r2SCAN with HSE06 band edges gives Li on Ca's site in Ca(SCN)2 (C2/c) (remark: further charges may be stable) a PL band width W(300 K) for electron capture by the 0 state of 0.59 eV.
r2SCAN with HSE06 band edges gives a Li interstitial (Li_i) in monoclinic Li5TaO5 (C2/m, no. 12) (remark: further charges may be stable) a PL FWHM (300 K, hole capture, initial charge 0) of 0.63 eV.
r2SCAN with HSE06 band edges predicts that a Sb dopant on a Te site (Sb_Te) in trigonal YAlTeO6 (P-31c, no. 163) (remark: further charges may be stable) has a PL band width W(300 K) for electron capture by the 0 state of 0.72 eV.
r2SCAN with HSE06 band edges gives Eu on Zn's site in MgZn2S3 (Imm2) a PL band width W(300 K) for electron capture by the +1 state of 0.28 eV.
r2SCAN+rVV10 with HSE06 band edges gives an In dopant on a Sn site (In_Sn) in monoclinic Ba5SnTe6 (C2/m, no. 12) a PL band width W(300 K) for electron capture by the 0 state of 0.35 eV.
r2SCAN with HSE06 band edges predicts that a Se-site vacancy (V_Se) in monoclinic ordered CuBSe0.5S1.5 (C2, no. 5) has a PL FWHM (300 K, hole capture, initial charge -1) of 0.27 eV.
r2SCAN+rVV10 with HSE06 band edges predicts that a N dopant on an O site (N_O) in orthorhombic ScOCl (Pmmn, no. 59) has a PL band width W(300 K) for electron capture by the 0 state of 0.64 eV.
r2SCAN+rVV10 with HSE06 band edges predicts that Br on S's site in Al4(P2S6)3 (C2) (site 4c at 0.08 0.02 0.76) has a PL FWHM (300 K, hole capture, initial charge 0) of 0.53 eV.